Simulation summary

reaction MoO2F2(g) + 3 SiH4(g) → Mo(s) + SiF2(g) + 2 SiH3OH(g) + 2 H2(g)
functional: optB88-vdW//rev-vdW-DF2
remark: this method missed its lab check, putting depositions too far uphill
ΔE_rxn (electronic): -1.78 eV
ΔG_rxn (200 °C, each gas at 1 bar): -2.38 eV
ΔG_rxn (300 °C, each gas at 1 bar): -2.53 eV
ΔG_rxn (400 °C, each gas at 1 bar): -2.69 eV

reaction Ru(dmbd)(CO)3(g) + 1/2 (CH3)3CNH2(g) → Ru(s) + 3/2 dmbd(g) + 3/2 CO2(g) + 1/2 HCN(g), dmbd: 2,3-dimethylbutadiene
functional: r2SCAN+rVV10//rev-vdW-DF2
remark: this method missed its lab check, putting depositions too far uphill
ΔE_rxn (electronic): 0.94 eV
ΔG_rxn (200 °C, each gas at 1 bar): -0.43 eV
ΔG_rxn (300 °C, each gas at 1 bar): -0.70 eV
ΔG_rxn (400 °C, each gas at 1 bar): -0.96 eV

reaction Sc(acac)3(g) + 6 Al(CH3)3(g) → Al3Sc(s) + 3 Al(acac)(CH3)2(g) + 4 CH3CCH(g) + 10 H2(g), acac: acetylacetonate
functional: RPBE//rev-vdW-DF2
remark: this method missed its lab check, putting depositions too far uphill
ΔE_rxn (electronic): 9.81 eV
ΔG_rxn (200 °C, each gas at 1 bar): 3.42 eV
ΔG_rxn (300 °C, each gas at 1 bar): 2.42 eV
ΔG_rxn (400 °C, each gas at 1 bar): 1.40 eV

reaction 1/2 [RhCl(PF3)2]2(g) + 1/4 N2H4(g) → Rh(s) + 2 PF3(g) + 1/4 N2(g) + HCl(g)
functional: RPBE//rev-vdW-DF2
remark: this method missed its lab check, putting depositions too far uphill
ΔE_rxn (electronic): 0.81 eV
ΔG_rxn (200 °C, each gas at 1 bar): -1.29 eV
ΔG_rxn (300 °C, each gas at 1 bar): -1.67 eV
ΔG_rxn (400 °C, each gas at 1 bar): -2.04 eV

the reaction Mo(CO)6(g) + 2 SiCl4(g) + 4 H2(g) → MoSi2(s) + 6 CO(g) + 8 HCl(g)
functional: r2SCAN+rVV10//rev-vdW-DF2
remark: this method missed its lab check, putting depositions too far uphill
ΔE_rxn (electronic): 10.06 eV
ΔG_rxn (200 °C, each gas at 1 bar): 4.77 eV
ΔG_rxn (300 °C, each gas at 1 bar): 3.73 eV
ΔG_rxn (400 °C, each gas at 1 bar): 2.71 eV

reaction Ir(acac)(CO)2(g) + 9/2 CH3OH(g) → Ir(s) + 4 CH3CHO(g) + 7/2 HCHO(g) + H2O(g), acac: acetylacetonate
functional: r2SCAN+rVV10//rev-vdW-DF2
remark: this method missed its lab check, putting depositions too far uphill
ΔE_rxn (electronic): 3.86 eV
ΔG_rxn (200 °C, each gas at 1 bar): 1.02 eV
ΔG_rxn (300 °C, each gas at 1 bar): 0.54 eV
ΔG_rxn (400 °C, each gas at 1 bar): 0.07 eV

reaction Ru(tmm)(CO)3(g) + AlCl3(g) + 1/2 H2(g) → RuAl(s) + 2 C2H2(g) + 3 CO(g) + 3 HCl(g), tmm: trimethylenemethane
functional: optB88-vdW//rev-vdW-DF2
remark: this method missed its lab check, putting depositions too far uphill
ΔE_rxn (electronic): 8.80 eV
ΔG_rxn (200 °C, each gas at 1 bar): 4.42 eV
ΔG_rxn (300 °C, each gas at 1 bar): 3.62 eV
ΔG_rxn (400 °C, each gas at 1 bar): 2.81 eV

the reaction 1/2 [CoCl2]2(g) + 5/2 SiH3N(CH3)2(g) → CoSi2(s) + 1/2 SiCl4(g) + 5/2 HN(CH3)2(g) + 5/2 H2(g)
functional: optB88-vdW//rev-vdW-DF2
remark: this method missed its lab check, putting depositions too far uphill
ΔE_rxn (electronic): -2.88 eV
ΔG_rxn (200 °C, each gas at 1 bar): -3.83 eV
ΔG_rxn (300 °C, each gas at 1 bar): -4.04 eV
ΔG_rxn (400 °C, each gas at 1 bar): -4.26 eV

reaction [RuCl2(CO)3]2(g) → 2 Ru(s) + 3 C(s) + 3 CO2(g) + 2 Cl2(g)
functional: optB88-vdW//rev-vdW-DF2
remark: this method missed its lab check, putting depositions too far uphill
ΔE_rxn (electronic): 2.59 eV
ΔG_rxn (200 °C, each gas at 1 bar): 0.33 eV
ΔG_rxn (300 °C, each gas at 1 bar): -0.11 eV
ΔG_rxn (400 °C, each gas at 1 bar): -0.54 eV

the reaction TaCp(CO)4(g) + 3 AlH3(N(CH3)3)(g) → Al3Ta(s) + CpH(g) + 3 N(CH3)3(g) + 4 CO(g) + 4 H2(g)
functional: r2SCAN+rVV10//rev-vdW-DF2
remark: this method missed its lab check, putting depositions too far uphill
ΔE_rxn (electronic): 2.86 eV
ΔG_rxn (200 °C, each gas at 1 bar): -2.43 eV
ΔG_rxn (300 °C, each gas at 1 bar): -3.46 eV
ΔG_rxn (400 °C, each gas at 1 bar): -4.48 eV

the reaction Rh(CH2CHCHCH2)Cp(g) → Rh(s) + 25/4 C(s) + 11/4 CH4(g)
functional: r2SCAN+rVV10//rev-vdW-DF2
remark: this method missed its lab check, putting depositions too far uphill
ΔE_rxn (electronic): -4.87 eV
ΔG_rxn (200 °C, each gas at 1 bar): -5.83 eV
ΔG_rxn (300 °C, each gas at 1 bar): -6.01 eV
ΔG_rxn (400 °C, each gas at 1 bar): -6.18 eV

reaction 2 Co(EtCp)2(g) + 9 Al(CH3)3(g) + 47/2 H2(g) → Co2Al9(s) + 14 C2H4(g) + 27 CH4(g)
functional: optB88-vdW//rev-vdW-DF2
remark: this method missed its lab check, putting depositions too far uphill
ΔE_rxn (electronic): -16.82 eV
ΔG_rxn (200 °C, each gas at 1 bar): -16.75 eV
ΔG_rxn (300 °C, each gas at 1 bar): -17.41 eV
ΔG_rxn (400 °C, each gas at 1 bar): -17.94 eV

the reaction 4 Al3Ti(s) + TiCpCl3(g) → AlCl3(s) + 5 TiC(s) + 11 Al(s) + 5/2 H2(g)
functional: optB88-vdW//rev-vdW-DF2
remark: this method missed its lab check, putting depositions too far uphill
ΔE_rxn (electronic): -3.68 eV
ΔG_rxn (200 °C, each gas at 1 bar): -4.91 eV
ΔG_rxn (300 °C, each gas at 1 bar): -5.03 eV
ΔG_rxn (400 °C, each gas at 1 bar): -5.16 eV

reaction Cu(acac)2(g) + 2 [Al(N(CH3)2)3]2(g) + 4 H2(g) → CuAl2(s) + 2 Al(N(CH3)2)2(acac)(g) + 8 HN(CH3)2(g), acac: acetylacetonate
functional: rev-vdW-DF2
remark: this method missed its lab check, putting depositions too far uphill
ΔE_rxn (electronic): 0.28 eV
ΔG_rxn (200 °C, each gas at 1 bar): -2.51 eV
ΔG_rxn (300 °C, each gas at 1 bar): -3.19 eV
ΔG_rxn (400 °C, each gas at 1 bar): -3.85 eV

the reaction 1/2 [NiCl2]2(g) + 6 SiH2I2(g) → NiSi2(s) + 3 SiI4(g) + SiCl2(g) + 6 H2(g)
functional: optB88-vdW//rev-vdW-DF2
remark: this method missed its lab check, putting depositions too far uphill
ΔE_rxn (electronic): -2.13 eV
ΔG_rxn (200 °C, each gas at 1 bar): -3.53 eV
ΔG_rxn (300 °C, each gas at 1 bar): -3.78 eV
ΔG_rxn (400 °C, each gas at 1 bar): -4.04 eV

the reaction 5 Al3Sc(s) + [Al(N(CH3)2)3]2(g) → 4 Al4C3(s) + AlN(s) + 5 ScN(s) + 18 H2(g)
functional: RPBE//rev-vdW-DF2
remark: this method missed its lab check, putting depositions too far uphill
ΔE_rxn (electronic): -4.86 eV
ΔG_rxn (200 °C, each gas at 1 bar): -17.83 eV
ΔG_rxn (300 °C, each gas at 1 bar): -19.65 eV
ΔG_rxn (400 °C, each gas at 1 bar): -21.53 eV

reaction Al(C2H5)3(g) + 1/3 [CuI]3(g) → Cu(s) + Al(C2H5)2I(g) + 1/2 C2H4(g) + 1/2 C2H6(g)
functional: optB88-vdW//rev-vdW-DF2
remark: this method missed its lab check, putting depositions too far uphill
ΔE_rxn (electronic): -0.90 eV
ΔG_rxn (200 °C, each gas at 1 bar): -1.28 eV
ΔG_rxn (300 °C, each gas at 1 bar): -1.35 eV
ΔG_rxn (400 °C, each gas at 1 bar): -1.43 eV

reaction IrCp(CO)2(g) + SiHCl3(g) + 3/2 H2(g) → IrSi(s) + CpH(g) + 2 CO(g) + 3 HCl(g)
functional: r2SCAN+rVV10//rev-vdW-DF2
remark: this method missed its lab check, putting depositions too far uphill
ΔE_rxn (electronic): 2.20 eV
ΔG_rxn (200 °C, each gas at 1 bar): 0.39 eV
ΔG_rxn (300 °C, each gas at 1 bar): 0.03 eV
ΔG_rxn (400 °C, each gas at 1 bar): -0.33 eV

the reaction 31/4 RhSi(s) + Rh(Me-amd)(CO)2(g) → 7/4 Rh5Si3(s) + 1/2 Si3N4(s) + SiO2(s) + 15/4 C(s) + 9/4 CH4(g), Me-amd: N,N'-dimethylacetamidinate
functional: optB88-vdW//rev-vdW-DF2
remark: this method missed its lab check, putting depositions too far uphill
ΔE_rxn (electronic): -10.17 eV
ΔG_rxn (200 °C, each gas at 1 bar): -10.34 eV
ΔG_rxn (300 °C, each gas at 1 bar): -10.36 eV
ΔG_rxn (400 °C, each gas at 1 bar): -10.36 eV

the reaction 5 Al(CH3CH(CH2)CH3)3(g) + 2 Ni(CH2CHCH2)2(g) → Ni2Al3(s) + 2 Al(CH3CH(CH2)CH3)2(CH2CHCH2)(g) + 11 CH3C(CH2)CH3(g) + 2 CH3CCH(g) + 13/2 H2(g)
functional: optB88-vdW//rev-vdW-DF2
remark: this method missed its lab check, putting depositions too far uphill
ΔE_rxn (electronic): 6.32 eV
ΔG_rxn (200 °C, each gas at 1 bar): -5.70 eV
ΔG_rxn (300 °C, each gas at 1 bar): -7.83 eV
ΔG_rxn (400 °C, each gas at 1 bar): -9.97 eV

reaction Ta((CH3)3CN)(N(CH3)2)3(g) + Si2H6(g) → TaSi2(s) + CH3C(CH2)CH3(g) + 2 CH3NCH2(g) + 2 HCN(g) + 13/2 H2(g)
functional: r2SCAN+rVV10//rev-vdW-DF2
remark: this method missed its lab check, putting depositions too far uphill
ΔE_rxn (electronic): 7.05 eV
ΔG_rxn (200 °C, each gas at 1 bar): -0.21 eV
ΔG_rxn (300 °C, each gas at 1 bar): -1.47 eV
ΔG_rxn (400 °C, each gas at 1 bar): -2.74 eV

reaction Co(tmeda)Cl2(g) + H2(g) → Co(s) + tmeda(g) + 2 HCl(g), tmeda: tetramethylethylenediamine
functional: rev-vdW-DF2
remark: this method missed its lab check, putting depositions too far uphill
ΔE_rxn (electronic): 0.60 eV
ΔG_rxn (200 °C, each gas at 1 bar): -0.18 eV
ΔG_rxn (300 °C, each gas at 1 bar): -0.33 eV
ΔG_rxn (400 °C, each gas at 1 bar): -0.47 eV

reaction 31 NiCp2(g) + 6 Si2Cl6(g) + 49 H2(g) → Ni31Si12(s) + 62 CpH(g) + 36 HCl(g)
functional: RPBE//rev-vdW-DF2
remark: this method missed its lab check, putting depositions too far uphill
ΔE_rxn (electronic): -25.35 eV
ΔG_rxn (200 °C, each gas at 1 bar): -33.87 eV
ΔG_rxn (300 °C, each gas at 1 bar): -36.50 eV
ΔG_rxn (400 °C, each gas at 1 bar): -38.84 eV

reaction 3 Ir(acac)3(g) + 5 SiH4(g) → Ir3Si5(s) + 9/2 CH3CHCH2(g) + 9 CH2CO(g) + 9/2 C2H4(g) + 9/2 CO2(g) + 10 H2(g), acac: acetylacetonate
functional: rev-vdW-DF2
remark: this method missed its lab check, putting depositions too far uphill
ΔE_rxn (electronic): 9.37 eV
ΔG_rxn (200 °C, each gas at 1 bar): -10.80 eV
ΔG_rxn (300 °C, each gas at 1 bar): -14.55 eV
ΔG_rxn (400 °C, each gas at 1 bar): -18.30 eV

the reaction Ni(iPr-dad)2(g) + 2 SiH3Cl(g) → NiSi(s) + 10/3 CH3CHCH2(g) + SiCl2(g) + 2 CH3CN(g) + 2 HCN(g) + 5 H2(g), iPr-dad: 1,4-diisopropyl-1,4-diazabutadiene
functional: RPBE//rev-vdW-DF2
remark: this method missed its lab check, putting depositions too far uphill
ΔE_rxn (electronic): 4.35 eV
ΔG_rxn (200 °C, each gas at 1 bar): -4.58 eV
ΔG_rxn (300 °C, each gas at 1 bar): -6.19 eV
ΔG_rxn (400 °C, each gas at 1 bar): -7.81 eV

reaction 4 CoAl(s) + Co(Me-amd)2(g) → 4 AlN(s) + 5 Co(s) + 7/2 C(s) + 9/2 CH4(g), Me-amd: N,N'-dimethylacetamidinate
functional: rev-vdW-DF2
remark: this method missed its lab check, putting depositions too far uphill
ΔE_rxn (electronic): -11.40 eV
ΔG_rxn (200 °C, each gas at 1 bar): -13.18 eV
ΔG_rxn (300 °C, each gas at 1 bar): -13.47 eV
ΔG_rxn (400 °C, each gas at 1 bar): -13.74 eV

reaction Co(tmeda)Cl2(g) + SiCl4(g) + 3 H2(g) → CoSi(s) + tmeda(g) + 6 HCl(g), tmeda: tetramethylethylenediamine
functional: rev-vdW-DF2
remark: this method missed its lab check, putting depositions too far uphill
ΔE_rxn (electronic): 2.36 eV
ΔG_rxn (200 °C, each gas at 1 bar): 0.81 eV
ΔG_rxn (300 °C, each gas at 1 bar): 0.51 eV
ΔG_rxn (400 °C, each gas at 1 bar): 0.21 eV

reaction Ti(CH3)2Cp2(g) + 2 SiH2I2(g) → TiSi2(s) + 12/5 CpH(g) + 4/5 H2(g) + 4 HI(g)
functional: rev-vdW-DF2
remark: this method missed its lab check, putting depositions too far uphill
ΔE_rxn (electronic): 3.54 eV
ΔG_rxn (200 °C, each gas at 1 bar): 0.57 eV
ΔG_rxn (300 °C, each gas at 1 bar): 0.04 eV
ΔG_rxn (400 °C, each gas at 1 bar): -0.49 eV

reaction NbCl5(g) + 11/2 Si2Cl6(g) + H2(g) → NbSi2(s) + 9 SiCl4(g) + 2 HCl(g)
functional: optB88-vdW//rev-vdW-DF2
remark: this method missed its lab check, putting depositions too far uphill
ΔE_rxn (electronic): -0.05 eV
ΔG_rxn (200 °C, each gas at 1 bar): -1.95 eV
ΔG_rxn (300 °C, each gas at 1 bar): -2.31 eV
ΔG_rxn (400 °C, each gas at 1 bar): -2.64 eV

reaction 3/2 NiAl(s) + Ni(CH2CHCH2)2(g) → 1/2 Ni5Al3(s) + 7/2 C(s) + 5/2 CH4(g)
functional: rev-vdW-DF2
remark: this method missed its lab check, putting depositions too far uphill
ΔE_rxn (electronic): -4.17 eV
ΔG_rxn (200 °C, each gas at 1 bar): -4.91 eV
ΔG_rxn (300 °C, each gas at 1 bar): -5.05 eV
ΔG_rxn (400 °C, each gas at 1 bar): -5.19 eV

the reaction 16/3 RuAl(s) + Ru(Me-amd)2(CO)2(g) → 2/3 Al2O3(s) + 4 AlN(s) + 19/3 Ru(s) + 11/2 C(s) + 9/2 CH4(g), Me-amd: N,N'-dimethylacetamidinate
functional: rev-vdW-DF2
remark: this method missed its lab check, putting depositions too far uphill
ΔE_rxn (electronic): -15.93 eV
ΔG_rxn (200 °C, each gas at 1 bar): -17.17 eV
ΔG_rxn (300 °C, each gas at 1 bar): -17.35 eV
ΔG_rxn (400 °C, each gas at 1 bar): -17.51 eV

the reaction 8 Al(CH3CH(CH2)CH3)3(g) + RuCl2(CO)3(g) → RuAl6(s) + 2 AlCl(g) + 12 CH3CH(CH3)CH3(g) + 12 CH3C(CH2)CH3(g) + 3 CO(g)
functional: RPBE//rev-vdW-DF2
remark: this method missed its lab check, putting depositions too far uphill
ΔE_rxn (electronic): -4.16 eV
ΔG_rxn (200 °C, each gas at 1 bar): -19.26 eV
ΔG_rxn (300 °C, each gas at 1 bar): -22.21 eV
ΔG_rxn (400 °C, each gas at 1 bar): -25.11 eV